crystal  case  theory  remark  result
an O vacancy near the interface of Si4O5N2 on Si(001)  2.8 Å into the amorphous Si4O5N2 from interface 1, at a site bonded to 2 Si  HSE06 hybrid DFT  one site in one model  net spin moment, q = +1 1 μB; nearest Si–Si spacing across the vacancy for q = +1 3.94 angstrom; largest local magnetic moment by Hirshfeld analysis, on Si, charge state +1 0.65 μB
C dangling bond (backed by three Si, a C adatom over a second-layer C) near the interface of SiO2 on the polar faces of 4H-SiC  0.4 Å into the amorphous SiO2 from interface 1, the Si face, (0001), of 4H-SiC against SiO2  HSE06 hybrid DFT  one site in one model  net spin moment, q = 0 1 μB; shortest bond distance from the C atom, to a neighbouring Si, charge state 0 1.985 angstrom; IAO partial charge on C (charge state 0) -0.69 e; largest local magnetic moment by Hirshfeld analysis, on C, charge state 0 0.69 μB
Si dangling bond (backed by three O) with added S near the interface of SiO2 on Si(001)  3.1 Å into the amorphous SiO2 from interface 1  HSE06 hybrid DFT  one site in one model  net spin moment, q = 0 1 μB; shortest bond distance from the S atom, to a neighbouring Si, charge state 0 2.12 angstrom; IAO partial charge on S (charge state 0) -0.18 e; largest local magnetic moment by Hirshfeld analysis, on S, charge state 0 0.87 μB
Sn_In-H complex near the amorphous Al2O3/bixbyite In2O3(001) interface  0.9 Å into the bixbyite In2O3 from interface 1  HSE06 hybrid DFT  one site in one model  net spin moment, q = 0 0.00 μB
interstitial-type H defect near the boundary of non-crystalline HfO2 on non-crystalline InGaZn4O7  4.7 Å into the amorphous HfO2 from interface 1, bonded to 1 O at charge +1, bonded to 3 Hf at charge -1  HSE06 hybrid DFT  one site in one model  net spin moment, q = 0 1 μB; shortest bond distance from the H atom, to a neighbouring Hf, charge state 0 2.25 angstrom; IAO partial charge on H (charge state 0) -0.02 e; largest local magnetic moment by Hirshfeld analysis, on H, charge state 0 0.28 μB
V_O near an interface of HfO2/SiO2/Si(001)  2.6 Å into the amorphous SiO2 from interface 3, the second interface of SiO2 with HfO2, at a site bonded to 1 Hf + 1 Si  HSE06 hybrid DFT  one site in one model  net spin moment, q = 0 0.00 μB; shortest Si-Hf distance across the vacancy in charge state 0 3.08 angstrom
a Ga vacancy with added 3 H near the interface of amorphous SiO2 on amorphous InGaZnO4 (model 2)  2.4 Å into the amorphous InGaZnO4 from interface 1  HSE06 hybrid DFT  one site in one model  net spin moment, q = 0 0.00 μB
Zr-substitutional Cr in freestanding ML 1T-ZrSe2  -  HSE06 hybrid DFT  such sites, shapes and spins missed their lab check  M_tot (spin only, q = -1) 3 μB; Cr–Se bond length to the nearest neighbor (q = -1) 2.60 angstrom; Bader charge of the Cr atom in charge state -1 1.28 e
oxygen vacancy with incorporated nitrogen near the interface between amorphous Al2O3 and the amorphous InGa3Zn2O8 beneath it  0.7 Å into the amorphous Al2O3 from interface 1  HSE06 hybrid DFT  one site in one model  net spin moment, q = +1 0.00 μB; shortest bond distance from the N atom, to a neighbouring O, charge state +1 1.534 angstrom; IAO partial charge on N (charge state +1) -0.61 e
an O vacancy near the interface of monoclinic HfO2(001) on amorphous SiO2  0.2 Å into the monoclinic HfO2 from interface 1, at a site bonded to 2 Hf + 1 Si  HSE06 hybrid DFT  one site in one model  net spin moment, q = -2 0.00 μB; shortest Si-Hf distance across the vacancy in charge state -2 2.88 angstrom; largest local magnetic moment by Hirshfeld analysis, on Hf, charge state -2 0.08 μB
O_Se adjacent to V_Se in the same Se plane, free-standing 2H-MoSe2 single layer  -  HSE06 hybrid DFT  may be a broken-symmetry spin state; such sites, shapes and spins missed their lab check  M_tot (spin only, q = -1) 1 μB
an O vacancy near the interface of amorphous Al2O3 on amorphous InGaZnO4  0.4 Å into the amorphous Al2O3 from interface 2, at a site bonded to 2 Al + 2 In  HSE06 hybrid DFT  one site in one model  net spin moment, q = +1 1 μB; shortest Al-In distance across the vacancy in charge state +1 3.34 angstrom; largest local magnetic moment by Hirshfeld analysis, on In, charge state +1 0.29 μB
Re_Mo–V_S complex in free-standing monolayer 2H-MoS2  -  HSE06 hybrid DFT  such sites, shapes and spins missed their lab check  M_tot (spin only, q = +1) 0.0 μB; Re–S bond length to the nearest neighbor (q = +1) 2.33 angstrom; Bader charge of the Re atom in charge state +1 0.80 e; M_tot (spin only, q = 0) 1 μB; Re–S bond length to the nearest neighbor (q = 0) 2.33 angstrom; Bader charge of the Re atom in charge state 0 0.83 e
O on B's site beside Cl on N's site in free-standing monolayer h-BN  -  HSE06 hybrid DFT  the same atoms are lower as another defect; such sites, shapes and spins missed their lab check  M_tot (spin only, q = +1) 0.0 μB; O–N bond length to the nearest neighbor (q = +1) 1.43 angstrom; Bader charge of the O atom in charge state +1 -0.41 e; Cl–B bond length to the nearest neighbor (q = +1) 1.89 angstrom; Bader charge of the Cl atom in charge state +1 -0.68 e; M_tot (spin only, q = 0) 1 μB
an O vacancy near the interface of orthorhombic Hf0.5Zr0.5O2(100) on amorphous SiO2  1.8 Å into the orthorhombic Hf0.5Zr0.5O2 from interface 1, at a site bonded to 2 Hf + 1 Zr  HSE06 hybrid DFT  one site in one model  net spin moment, q = -1 1 μB; shortest Zr-Hf distance across the vacancy in charge state -1 3.33 angstrom; largest local magnetic moment by Hirshfeld analysis, on Zr, charge state -1 0.50 μB
antimony atom replacing gallium in a free-standing GaTe monolayer  -  HSE06 hybrid DFT  such sites, shapes and spins missed their lab check  M_tot (spin only, q = 0) 0.0 μB; Sb–Ga bond length to the nearest neighbor (q = 0) 2.60 angstrom; Bader charge of the Sb atom in charge state 0 0.23 e; M_tot (spin only, q = -1) 1 μB; Sb–Ga bond length to the nearest neighbor (q = -1) 2.61 angstrom; Bader charge of the Sb atom in charge state -1 0.17 e